DFT results

r2SCAN+rVV10 with HSE06 band edges run on Nb3Te(100)/WO3(001) contact (remark: this method failed a lab check: a barrier's change between two metals on one substrate) finished: Schottky barrier to the conduction band = -0.886 eV, Schottky barrier to the valence band = 2.55 eV
r2SCAN+rVV10 with HSE06 band edges run on SrF2(111)/cubic SrZrO3(100) interface, coincidence cell 3 finished: valence-band edge of the film above that of the substrate = -3.44 eV, conduction-band edge of the film above that of the substrate = 0.781 eV
r2SCAN+rVV10 run on LaSb(100) on a SnO2(100) substrate, coincidence cell 3 finished: smallest cross-interface atomic separation = 2.25 Å, interfacial dipole energy = -2.24 eV
r2SCAN+rVV10 with HSE06 band edges run on Pnma Co2Si(001) on I-42d AgAlTe2(110) (remark: this method failed a lab check: a barrier's change between two metals on one substrate) finished: Schottky barrier to the conduction band = 0.992 eV, Schottky barrier to the valence band = 0.970 eV
r2SCAN+rVV10 with HSE06 band edges run on Fm-3m NaI(100) on Pn-3m SiC2N4(100), fit 2 finished: valence-band edge of the film above that of the substrate = 0.282 eV, conduction-band edge of the film above that of the substrate = -0.813 eV
r2SCAN+rVV10 with HSE06 band edges run on Nd(0001)/CaF2(111) contact (remark: this method failed a lab check: a barrier's change between two metals on one substrate; 4f levels left out) finished: Schottky barrier to the conduction band = 1.76 eV, Schottky barrier to the valence band = 7.73 eV
DFT (r2SCAN) run on Zn2GaTaN4 (zinc gallium tantalum nitride) (Pmn2_1, No. 31) finished: crystal density = 7.43 g/cm^3, formation energy ΔEcp relative to the most competing phases = 2 meV per atom, cohesive energy of the solid = 4.79 eV atom⁻¹
r2SCAN+rVV10 with HSE06 band edges run on LiCl(100)/AgYTe2(001) interface finished: valence-band edge of the film above that of the substrate = -3.46 eV, conduction-band edge of the film above that of the substrate = 3.00 eV
r2SCAN+rVV10 with HSE06 band edges run on TiSi2(010) [Cmcm]/hexagonal GaN(10-10) contact (remark: this method failed a lab check: a barrier's change between two metals on one substrate) finished: Schottky barrier to the conduction band = 1.18 eV, Schottky barrier to the valence band = 2.02 eV
r2SCAN+rVV10 run on YH2(110) on a Ge(100) substrate, coincidence cell 2 finished: smallest cross-interface atomic separation = 2.77 Å, interfacial dipole energy = -2.75 eV
r2SCAN+rVV10 with HSE06 band edges run on P4/mmm TiAl(101) on F-43m ZnSe(110), fit 2 (remark: this method failed a lab check: a barrier's change between two metals on one substrate) finished: Schottky barrier to the conduction band = 0.363 eV, Schottky barrier to the valence band = 1.98 eV
r2SCAN+rVV10 with HSE06 band edges run on P63mc BeO(10-10) on P63mc AlN(10-10) finished: valence-band edge of the film above that of the substrate = -1.86 eV, conduction-band edge of the film above that of the substrate = 2.09 eV
r2SCAN+rVV10 with HSE06 band edges run on SiO2(101) [P4_12_12]/Nb2O5(100) interface finished: valence-band edge of the film above that of the substrate = -0.517 eV, conduction-band edge of the film above that of the substrate = 2.93 eV
r2SCAN+rVV10 with HSE06 band edges run on ZnGeN2(100)/MgSiN2(100) interface finished: valence-band edge of the film above that of the substrate = 0.505 eV, conduction-band edge of the film above that of the substrate = -1.82 eV
r2SCAN+rVV10 with HSE06 band edges run on GaAs(110)/orthorhombic CsPbBr3(010) interface finished: valence-band edge of the film above that of the substrate = 0.786 eV, conduction-band edge of the film above that of the substrate = 0.425 eV
DFT (r2SCAN) run on Br in Cu finished: stacking-fault energy slope = -8.72 mJ/m² per at.%, stacking fault energy of the pure metal = 51.1 mJ/m², misfit volume ΔV = 11.8 Å³
r2SCAN+rVV10 run on P63mc MgTe(11-20) on I4/mmm La2O2Te(102), fit 2 finished: work of separation W_sep = 0.567 J/m2, smallest cross-interface atomic separation = 1.94 Å, interfacial dipole energy = 1.75 eV
r2SCAN+rVV10 run on NaBr(100) on a KAuO2(010) substrate finished: work of separation W_sep = 0.172 J/m2, smallest cross-interface atomic separation = 3.41 Å, interfacial dipole energy = 0.309 eV
r2SCAN with hybrid band edges run on amorphous Ta0.6Al0.4O1.8N0.2/GaN (remark: a learned potential made the glass) finished: VBO (barrier for holes from the semiconductor into the insulator) = 0.972 eV
r2SCAN+rVV10 run on ScAlO3(100) on a GaAs(110) substrate finished: work of separation W_sep = 0.518 J/m2, smallest cross-interface atomic separation = 2.00 Å, interfacial dipole energy = -0.861 eV
r2SCAN with HSE06 band edges run on LaSi2/GaP(110) Schottky contact (remark: this method failed a lab check: a barrier's change between two contacts on one III–V crystal; this method failed a lab check: a barrier's change between two nitrides or other such compounds on Si or Ge) finished: Schottky barrier to the conduction band = 1.01 eV, Schottky barrier to the valence band = 1.22 eV
r2SCAN+rVV10 run on Mg2GeO4(111) on a NiPS3(001) substrate finished: work of separation W_sep = 0.797 J/m2, smallest cross-interface atomic separation = 1.75 Å, interfacial dipole energy = -1.06 eV
r2SCAN+rVV10 with HSE06 band edges run on NaBr(100)/MgO(100) interface finished: valence-band edge of the film above that of the substrate = -0.990 eV, conduction-band edge of the film above that of the substrate = -2.35 eV
DFT (r2SCAN) run on IrGe on SiGe(001) finished: interface energy per unit area = 0.749 J/m2